Calculated properties

We ran GGA-PBEsol on P_Ge (3-fold site) in SnSi2CGe2 (P3m1, #156) (at a (0001) biaxial strain of -2% (ordered structure's axes), site fraction 1/8) and found that its calculated energy gap between occupied and unoccupied states is 0.000 eV. When F_i⁰ in beta-trigermanium tetranitride (P6_3/m, #176) (28-atom host supercell) is calculated with PBE+D3(BJ), the calculated energy gap between occupied and unoccupied states is 0.000 eV. We ran PBE0 on Si_N⁰ (site 8 of 8) in ordered Ge0.5Si2.5N4 (Pm, #6) (28-atom host supercell) and found that its calculated energy gap between occupied and unoccupied states is 2.208 eV, its net spin magnetization integrated over the cell is 1 μB and its max. atomic spin moment m_s is 0.262 μB. When CaZnBiF (P4/nmm, #129) is calculated with DFT-LDA, the calculated energy gap between occupied and unoccupied states is 0.137 eV. When N substituting for O (site 7 of 8) in Zr2MoWO10 (Cm) (10% N) is calculated with DFT-LDA, the calculated energy gap between occupied and unoccupied states is 0.277 eV. When Ga2AlAsSb2 (P3m1) is calculated with GGA-PBEsol, the calculated energy gap between occupied and unoccupied states is 0.000 eV. When antimony(III) sulfide (R-3m, #166) is calculated with PBEsol+D3, the calculated energy gap between occupied and unoccupied states is 0.127 eV. When Co_Li in Li6MgCl8 (I4/mmm, #139) (site fraction 1/12) is calculated with r²SCAN, the calculated energy gap between occupied and unoccupied states is 2.772 eV.